β-Si$_{3}$N$_{4}$(0001) (NH$_{2}$: 6.0 nm⁻², NH: 6.0 nm⁻²), etch step (*N)2HfF2 + HF(g) + H2O(g) → (*N)HfF3 + *NH + H2O(g) (HF breaking the Hf-N back bond, with H2O as the proton's relay; once the site has reacted with 1 HF; Hf in place of the reacting Si atom; the site also has a dative bond to *NH; the site also has a dative bond to *NH2), A$_{cell}$ = 1.50 nm² by r²SCAN+rVV10 (remark: not checked against measurements; other bonds change too) → reaction energy from separated reactants to separated products at the most favorable site found -1.50 eV